First-principles data

crystal, case, functional, remark, result
interstitial H near the interface of nitrided SiO2 on Si(110), "0.5 Å into the amorphous SiO2 from interface 1, bonded to 1 N at charge +1, bonded to 1 Si at charge -1", r2SCAN, "one site in one model; a metastable level in HSE06; the H stays a proton, with its electrons on the stack's own atoms; the same calculation in HSE06 missed its lab check", "Et − Ev (0/-1), Si 0.70 eV"
interstitial O near the Si(001)/HfSiO4 interface, "0.8 Å into the amorphous HfSiO4 from interface 2, the lower (001) face of Si against HfSiO4, bonded to 2 Hf at charge 0, bonded to 1 Hf + 1 Si at charge -2", TASK, one site in one model; includes a wider rearrangement of the stack; the defect moves or rebonds away from this site; its depth differs with its charge; the same calculation in HSE06 missed its lab check, "Et − Ev (0/-2), Si 0.12 eV"
N vacancy near the Si3N4-on-Si(001) interface after Cl addition to the defect, 0.1 Å into the Si from interface 1, r2SCAN, one site in one model; one charge is only metastable; the same calculation in HSE06 missed its lab check, "Et − Ev (+2/+1), Si -0.06 eV"
interstitial O near the interfaces of ZrO2 on an interfacial SiO2 layer on Si(001), "0.9 Å into the amorphous SiO2 from interface 1, the upper (001) face of Si against SiO2, bonded to 2 Si at charge +1, bonded to 2 Si at charge -2", r2SCAN, one site in one model; one charge is only metastable; its rebonding leaves an atom further out short of a bond; the defect moves or rebonds away from this site; not converged with the cell's size; its depth differs with its charge; the same calculation in HSE06 missed its lab check, "Et − Ev (-1/-2), Si -1.46 eV"
N on Si's site with added H near the interface of Si4O5N2 on Si(001), 2.1 Å into the Si from interface 1, HISS, one site in one model; one charge is only metastable; the defect moves or rebonds away from this site; its rebonding leaves an atom further out short of a bond; its depth differs with its charge; the same calculation in HSE06 missed its lab check, "Et − Ev (-1/-2), Si 1.79 eV"
Hf on the Si site near the interface of HfO2 on Si(001), "8.1 Å into the Si from interface 2, the lower (001) face of Si against HfO2, at a site bonded to 4 Si", HSE06, one site in one model; a metastable level; includes a wider rearrangement of the stack; its depth differs with its charge, "Et − Ev (+2/+1), Si 0.15 eV; trap depth below the Si conduction band, +2/+1 transition 0.98 eV; (+2/+1) charge transition level above the VBM of amorphous HfO2 2.92 eV; (+2/+1) charge transition level below the CBM of amorphous HfO2 2.63 eV"
Cu on Si's site near the interface of pseudomorphic Si0.75Ge0.25 on Si(001), "2.0 Å into the Si0.75Ge0.25 from interface 1, at a site bonded to 4 Si", HSE06, one site in one model, "Et − Ev (-1/-2), Si 0.98 eV; trap depth below the Si conduction band, -1/-2 transition 0.14 eV"